Computed values

FeNiI4 (space group No. 12)
functional: rev-vdW-DF2
net magnetic moment μ: 0.99 μB per atom

HfCrSb2 (space group No. 164)
functional: rSCAN
net magnetic moment μ: 0.00 μB per atom